DFT results

When the aqueous oxidation of the Si-Ge bond of Si(GeH3)(OH)2-GeH3 (a cluster model of SiGe) by H2SO5 (3 further explicit waters, etchant at 1 mol/L, its parts already together, one-step oxidation) is calculated with ωB97M-V/SMD//B3LYP-D4 (remark: this method missed its lab check; a structure keeps a stray imaginary mode), the electronic energy of the transition state relative to the separated reactants (Si-O forms, Ge-O forms, Si-Ge breaks, O-O breaks and 2 H transfers) is 43.9 kJ/mol.
When the aqueous acid etch step on an oxidized Zr nitride surface (cluster Zr(OH)₃-NHZr(OH)₃, Zr-N bond hydrolyzed with H₃O⁺) (3 further explicit waters, etchant at 1 mol/L, hydrolysis) is calculated with ωB97M-V/SMD//B3LYP-D4 (remark: this method missed its lab check; no saddle was found, so a constrained structure stands in for it; includes the metal's uptake of water; the metal may hold too few waters; forms with a further bridge, which can be much lower, were left out), the transition-state electronic energy for Zr–N bond cleavage relative to separated reactants is -176.0 kJ mol⁻¹.
When the wet-etch step in which aqueous H₃O⁺ breaks the Si-F bond of Si(SiH₃)₃-F (a model cluster for silicon previously etched with a halogen) by acid hydrolysis (1 further explicit water, etchant at 1 mol/L, direct path with no adduct) is calculated with ωB97M-V/SMD//B3LYP-D4 (remark: this method missed its lab check; no saddle was found, so a constrained structure stands in for it; with so few waters the separated reactants lie too high, so the etchant seems too reactive), the electronic energy of the transition state relative to the separated reactants (Si-O forms, Si-F breaks and H transfer) is 50.2 kJ/mol.
When the aqueous cleavage of the Si-Cl bond of SiH2(SiH3)-Cl (a cluster model of silicon after a halogen's etch) by OH⁻ (3 further explicit waters, etchant at 1 mol/L, direct path with no adduct) is calculated with ωB97M-V/SMD//B3LYP-D4 (remark: this method missed its lab check; no saddle was found, so a constrained structure stands in for it), the electronic energy of the transition state relative to the separated reactants (Si-O forms, Si-Cl breaks and H transfer) is -21.8 kJ/mol.
When the aqueous cleavage of the Si-Cl bond of Si(SiH3)3-Cl (a cluster model of silicon after a halogen's etch) by water (helped by F⁻) (3 further explicit waters, etchant at 1 mol/L, direct path with no adduct) is calculated with ωB97M-V/SMD//B3LYP-D4 (remark: this method missed its lab check; no saddle was found, so a constrained structure stands in for it), the electronic energy of the transition state relative to the separated reactants (Si-O forms, Si-Cl breaks and H transfer) is -26.5 kJ/mol.
We ran ωB97M-V/SMD//B3LYP-D4 on the aqueous cleavage of the Si-Br bond of SiH2(SiH3)-Br (a cluster model of silicon after a halogen's etch) by OH⁻ (3 further explicit waters, etchant at 1 mol/L, direct path with no adduct) (remark: this method missed its lab check; no saddle was found, so a constrained structure stands in for it) and found that its electronic energy of the transition state relative to the separated reactants (Si-O forms, Si-Br breaks and H transfer) is -22.1 kJ/mol.
We ran ωB97M-V/SMD//B3LYP-D4 on the aqueous cleavage of the Sn-O bond of Sn(OH)3-OSi(OH)3 (a cluster model of a silicate of Sn) by water (3 further explicit waters, in pure water, hydrolysis) (remark: this method missed its lab check; no saddle was found, so a constrained structure stands in for it; includes the metal's uptake of water; the metal may hold too few waters; forms with a further bridge, which can be much lower, were left out) and found that its transition-state electronic energy for Sn–O bond cleavage relative to separated reactants is -69.5 kJ mol⁻¹.